- CsAu(IO3)4 (P1, No. 1): r2SCAN, static, by perturbation theory powder d_eff in the static limit 11.14 pm/V, maximum static nonlinear optical coefficient d over all directions for parallel polarisations 19.89 pm/V
- RbLiWO4 (Pc, No. 7): r2SCAN, static, by perturbation theory powder d_eff in the static limit 1.05 pm/V, maximum static nonlinear optical coefficient d over all directions for parallel polarisations 1.49 pm/V
- KInI2Br2 (Cc, No. 9): r2SCAN, static, by perturbation theory powder d_eff in the static limit 5.97 pm/V, maximum static nonlinear optical coefficient d over all directions for parallel polarisations 9.76 pm/V
- LiAlSnF6 (R3m, No. 160): r2SCAN, static, by perturbation theory powder d_eff in the static limit 0.52 pm/V, maximum static nonlinear optical coefficient d over all directions for parallel polarisations 0.79 pm/V
- Cd2SiF6 (R3m, No. 160): r2SCAN, static, by perturbation theory powder d_eff in the static limit 0.73 pm/V, maximum static nonlinear optical coefficient d over all directions for parallel polarisations 1.40 pm/V
- KCdAs3O6 (R3): r2SCAN, static, by perturbation theory powder d_eff in the static limit 3.60 pm/V, maximum static nonlinear optical coefficient d over all directions for parallel polarisations 5.34 pm/V
- SrTeO3 (R3c, No. 161): r2SCAN, static, by perturbation theory powder d_eff in the static limit 8.48 pm/V, maximum static nonlinear optical coefficient d over all directions for parallel polarisations 10.96 pm/V
- RbKSn2F6 (R3): LDA, static, by perturbation theory powder d_eff in the static limit 1.16 pm/V, static SHG d_max (parallel polarizations) 1.77 pm/V
- Li5Sr4Ta7O24 (R3, No. 146): r2SCAN, static, by perturbation theory powder d_eff in the static limit 3.55 pm/V, maximum static nonlinear optical coefficient d over all directions for parallel polarisations 5.68 pm/V
- NbMoO5(OH) (Pc, No. 7): r2SCAN, static, by perturbation theory powder d_eff in the static limit 19.06 pm/V, maximum static nonlinear optical coefficient d over all directions for parallel polarisations 35.97 pm/V
- LiSnF3 (R3m, No. 160): r2SCAN, static, by perturbation theory powder d_eff in the static limit 1.64 pm/V, maximum static nonlinear optical coefficient d over all directions for parallel polarisations 2.40 pm/V
- RbZnSb3O6 (P3, No. 143): r2SCAN, static, by perturbation theory powder d_eff in the static limit 7.20 pm/V, maximum static nonlinear optical coefficient d over all directions for parallel polarisations 10.83 pm/V